Calculations on the Mg-Hf-Pd-In compound MgHfPdIn in F-43m with r2SCAN yield a bare Drude plasma energy of 5.04 eV, an energy of the lowest plasmon mode of 12.69 eV, a localised surface plasmon Q factor (−ε1/ε2) for 633 nm light of 0.14, a solar absorptance of an opaque sample of 45 %, a visible light transmittance of a 10 nm film of 41 % and a mean imaginary part of the interband dielectric function from 800 to 2500 nm of 28.